First-principles data

The (010) face of orthorhombic Ta₂VC₃ (Immm, orthorhombic) (8.7 Å thick film) was studied in r²SCAN, where its mean density of states in a window of roughly ±0.2 eV centred on E_F equals 0.343 states/eV per atom.
Within PBEsol, the (100) face of tetragonal LaCu₂Si₂ (I4/mmm, tetragonal) (6.2 Å thick film) (remark: doubtful) is found to have a mean density of states in a window of roughly ±0.2 eV centred on E_F of 0.614 states/eV per atom.
Within RPBE, the (110) face of tetragonal CrAu₄ (I4/m, tetragonal) (9.3 Å thick film) is found to have a mean density of states in a window of roughly ±0.2 eV centred on E_F of 0.399 states/eV per atom, a spin polarisation in the vicinity of the Fermi level of 25.88 % and a maximum spin magnetic moment on a single atom of 3.827 Bohr magnetons.
Within optB88-vdW, the (111) face of gamma′-trinickel aluminide (Pm3̄m, cubic) (4.1 Å thick film) is found to have a mean density of states in a window of roughly ±0.2 eV centred on E_F of 1.205 states/eV per atom, a spin polarisation in the vicinity of the Fermi level of -55.88 % and a maximum spin magnetic moment on a single atom of 0.326 Bohr magnetons.
The (100) face of orthorhombic Nb₂CN (Imm2, orthorhombic) (7.5 Å thick film) was studied in r²SCAN, where its mean density of states in a window of roughly ±0.2 eV centred on E_F equals 0.676 states/eV per atom.
Within PBEsol, the (100) face of orthorhombic TiNbO₄ (Cmmm, orthorhombic) (13.2 Å thick film) is found to have a mean density of states in a window of roughly ±0.2 eV centred on E_F of 0.484 states/eV per atom.
Within PBE+D3(BJ), a 2D sheet of monoclinic HfZrVTe₆ (Cm, monoclinic) (2-layer) is found to have a mean density of states in a window of roughly ±0.2 eV centred on E_F of 0.554 states/eV per atom, a spin polarisation in the vicinity of the Fermi level of 55.33 % and a maximum spin magnetic moment on a single atom of 1.495 Bohr magnetons.
The (100) face of tetragonal Fe₂PtPd (I4/mmm, tetragonal) (3.8 Å thick film) was studied in PBEsol, where its mean density of states in a window of roughly ±0.2 eV centred on E_F equals 0.955 states/eV per atom, its spin polarisation in the vicinity of the Fermi level equals -58.74 % and its maximum spin magnetic moment on a single atom equals 3.027 Bohr magnetons.
Within PBE, the (100) face of orthorhombic PdNiB (Pmn2₁, orthorhombic) (4.6 Å thick film) is found to have a mean density of states in a window of roughly ±0.2 eV centred on E_F of 0.585 states/eV per atom.
Within PBEsol, a (101̄0)-oriented slab of MnBi (manganese bismuth) (approx. thickness 11 Å, P instead of the outermost Bi) is found to have a mean density of states in a window of roughly ±0.2 eV centred on E_F of 0.508 states/eV per atom, a spin polarisation in the vicinity of the Fermi level of -6.22 % and a maximum spin magnetic moment on a single atom of 3.552 Bohr magnetons.
A (111) film of Co (about 8 Å thick, with Fe for the outermost Co) was studied in PBEsol, where its mean density of states in a window of roughly ±0.2 eV centred on E_F equals 1.223 states/eV per atom, its spin polarisation in the vicinity of the Fermi level equals -54.10 % and its maximum spin magnetic moment on a single atom equals 2.418 Bohr magnetons.
Within r²SCAN, the (100) face of orthorhombic CoNi₂Si₆ (Immm, orthorhombic) (7.6 Å thick film) (remark: doubtful) is found to have a mean density of states in a window of roughly ±0.2 eV centred on E_F of 0.229 states/eV per atom.
The (100) surface of Fe3CoNi3 (Imm2) (6.2 Å film) was studied in PBEsol, where its mean density of states in a window of roughly ±0.2 eV centred on E_F equals 1.166 states/eV per atom, its spin polarisation in the vicinity of the Fermi level equals -64.61 % and its maximum spin magnetic moment on a single atom equals 2.893 Bohr magnetons.
Within PBEsol, a (110)-oriented slab of LuSe (lutetium monoselenide) (slab thickness of about 10 Å) is found to have a mean density of states in a window of roughly ±0.2 eV centred on E_F of 0.736 states/eV per atom.
A 2D sheet of 2H-tantalum(IV) sulfide (3-layer) was studied in r2SCAN+D3(BJ)-ATM, where its mean density of states in a window of roughly ±0.2 eV centred on E_F equals 0.728 states/eV per atom.
The (010) surface of Ni5CuAl6 (Cmmm) (6.1 Å film) was studied in r2SCAN+rVV10, where its mean density of states in a window of roughly ±0.2 eV centred on E_F equals 0.451 states/eV per atom.
Within PBEsol, the (101̄0) face of hexagonal Be₂Mn (P6₃/mmc, hexagonal) (7.1 Å thick film) (remark: doubtful) is found to have a mean density of states in a window of roughly ±0.2 eV centred on E_F of 0.786 states/eV per atom.
The (010) face of orthorhombic ScTaPt₂ (Amm2, orthorhombic) (4.4 Å thick film) was studied in PBEsol, where its mean density of states in a window of roughly ±0.2 eV centred on E_F equals 0.910 states/eV per atom.
The (111) face of cubic NiSi₂ (nickel disilicide) (Fm3̄m, cubic) (18.7 Å thick film) was studied in PBEsol, where its mean density of states in a window of roughly ±0.2 eV centred on E_F equals 0.309 states/eV per atom.
Within WC, Ag3Cd (P63/mmc) is found to have a mean density of states in a window of roughly ±0.2 eV centred on E_F of 0.227 states/eV per atom.
Within PBEsol, the (100) face of orthorhombic ordered Si₁.₅Ge₀.₅C (Imm2, orthorhombic) (4.7 Å thick film) is found to have a mean density of states in a window of roughly ±0.2 eV centred on E_F of 0.544 states/eV per atom.
The (111) face of fcc titanium (14.2 Å thick film) was studied in PBE, where its mean density of states in a window of roughly ±0.2 eV centred on E_F equals 1.885 states/eV per atom.
Within LDA, the (010) surface of Nb2VSn (Ama2) (11.0 Å film) is found to have a mean density of states in a window of roughly ±0.2 eV centred on E_F of 1.172 states/eV per atom.
Within r²SCAN, the (010) face of orthorhombic MnCoSi (Pnma, orthorhombic) (5.3 Å thick film) is found to have a mean density of states in a window of roughly ±0.2 eV centred on E_F of 0.559 states/eV per atom, a spin polarisation in the vicinity of the Fermi level of -5.49 % and a maximum spin magnetic moment on a single atom of 3.558 Bohr magnetons.
A (11-20) film of Ta2C (about 8 Å thick, with Zr for the outermost Ta) was studied in PBEsol, where its mean density of states in a window of roughly ±0.2 eV centred on E_F equals 0.877 states/eV per atom.
Within rSCAN, a (001) film of IrGe (about 9 Å thick, with Pb for the outermost Ge) is found to have a mean density of states in a window of roughly ±0.2 eV centred on E_F of 0.558 states/eV per atom.
The (110) face of tetragonal CoCu₂ (I4/mmm, tetragonal) (5.2 Å thick film) was studied in revPBE, where its mean density of states in a window of roughly ±0.2 eV centred on E_F equals 0.869 states/eV per atom, its spin polarisation in the vicinity of the Fermi level equals -66.29 % and its maximum spin magnetic moment on a single atom equals 1.817 Bohr magnetons.
Within PBEsol, cubic RuAl₂Co (Fm3̄m, cubic) is found to have a mean density of states in a window of roughly ±0.2 eV centred on E_F of 0.515 states/eV per atom and an average electron speed at the Fermi level of 4.674 10⁵ m/s.
Within PBEsol, the (001) surface of Au3Ag2 (Immm) (7.2 Å film) is found to have a mean density of states in a window of roughly ±0.2 eV centred on E_F of 0.283 states/eV per atom.
cubic TiCo (Pm3̄m, cubic) was studied in LDA (remark: doubtful), where its mean density of states in a window of roughly ±0.2 eV centred on E_F equals 1.357 states/eV per atom, its average electron speed at the Fermi level equals 3.274 10⁵ m/s and its maximum spin magnetic moment on a single atom equals 0.000 Bohr magnetons.
Within PBEsol, orthorhombic PtNiGe₂ (Pmc2₁, orthorhombic) is found to have a mean density of states in a window of roughly ±0.2 eV centred on E_F of 0.284 states/eV per atom.
A (100) film of InSb (about 8 Å thick, with As for the outermost Sb) was studied in PBE, where its mean density of states in a window of roughly ±0.2 eV centred on E_F equals 0.501 states/eV per atom.